First-principles data

CuGeSm (P4/nmm, tetragonal) by DFT (PBEsol) (remark: not the ground state) → theoretical density 8.080 g/cc, ⟨dNN⟩ 2.670 Å, a-axis length 4.197 Å, unit-cell parameter c 6.685 Å, average of the 4 shortest interatomic distances from the Cu site 2.495 Å
K2InBiI6 (R3) by HSE06 hybrid DFT → theoretical density 4.006 g/cc, ⟨dNN⟩ 3.217 Å, a-axis length 8.625 Å, unit-cell parameter c 22.46 Å, average of the 6 shortest interatomic distances from the K site 3.616 Å
B2 AgSc, (001) plane strained biaxially by +1% by DFT (PBEsol) → theoretical density 6.520 g/cc, ⟨dNN⟩ 2.935 Å, shortest bond length from Ag to its first coordination sphere 2.935 Å, longest Ag bond length in the first coordination shell 2.935 Å, perpendicular strain ε⊥ along the (001) normal -1.433 %
ScSe2 (Pmmn, orthorhombic) by r2SCAN meta-GGA → theoretical density 5.496 g/cc, unit-cell parameter c 7.904 Å, average of the 9 shortest interatomic distances from the Sc site 2.896 Å
Al2AuLaPt (P4/nmm, tetragonal) by DFT (PBEsol) → theoretical density 9.837 g/cc, ⟨dNN⟩ 2.676 Å, a-axis length 4.370 Å, unit-cell parameter c 10.34 Å, average first-shell bond length around the Al site 2.559 Å
CoRhTiTl (I-4m2, tetragonal) by DFT (PBEsol) → theoretical density 11.52 g/cc, ⟨dNN⟩ 2.686 Å, a-axis length 4.390 Å, unit-cell parameter c 6.195 Å, average of the 8 shortest interatomic distances from the Tl site 2.686 Å
PbPd5Sn (P4/mmm, tetragonal) by r2SCAN meta-GGA → theoretical density 11.35 g/cc, ⟨dNN⟩ 2.779 Å, a-axis length 4.052 Å, unit-cell parameter c 7.644 Å, average of the 8 shortest interatomic distances from the Pb site 2.771 Å
A15 AuNb3, (001) plane strained biaxially by -1.2% by r2SCAN meta-GGA → theoretical density 11.32 g/cc, ⟨dNN⟩ 2.657 Å, shortest bond length from Au to its first coordination sphere 2.884 Å, longest Au bond length in the first coordination shell 2.923 Å, perpendicular strain ε⊥ along the (001) normal 0.819 %